DFT results

DFT-r2SCAN predicts that a Ni₂Pt₉CuZn₃Al(201) slab (Pmmm, #47) has a surface energy of 1.83 J/m².
DFT-r2SCAN gives a Ta₂₉AsN₅₀(111) slab (Amm2, #38) (remark: may be polar) a surface energy of 1.71 J/m².
DFT-r2SCAN predicts that a MgBeC(0001) slab (P6₃/mmc, #194) has a surface energy of 1.54 J/m².
DFT-r2SCAN gives a BeGeSi₂₉N₄₀(010) slab (Pm, #6) a surface energy of 2.36 J/m².
DFT-r2SCAN predicts that a TbBiCu₂O₂S₂(001) slab (P4mm, #99) (remark: may be polar) has a surface energy of 0.75 J/m².
r2SCAN+rVV10 gives a Cs₁₂Ag₅BiCuV₅Te₂₄(012) slab (P1, #1) (remark: perhaps lowered by a distortion) a surface energy of 0.22 J/m².
DFT-r2SCAN gives the (112) surface of TiWFe4BeSi (I41md) (no spin) (remark: may be polar) a surface energy of 3.67 J/m².
r2SCAN+U gives the (01-12) surface of CrRhO3 (R-3) a surface energy of 1.63 J/m².
DFT-r2SCAN predicts that the (10-1) surface of Ca2Zr3O8 (C2/m) has a surface energy of 1.17 J/m².
r2SCAN+rVV10 predicts that a LiCaYMg₃N₄(100) slab (Pc, #7) (remark: may be polar) has a surface energy of 1.19 J/m².
DFT-r2SCAN predicts that the (0001) surface of ZnTi3N2 (P63/mmc) has a surface energy of 1.92 J/m².
r2SCAN+rVV10 predicts that a CuPd₂WTe₄(212) slab (P4̄2m, #111) (remark: perhaps lowered by a distortion) has a surface energy of 0.66 J/m².